Simulation summary

ordered PbTe0.5Se0.5 [P4/mmm, No. 123]
functional: PBE
remark: doubtful: the cell and its end members may not have kept one structure
energy of mixing ΔE_mix (reference states: PbSe and PbTe, both in space group Fm-3m): 30.98 meV/atom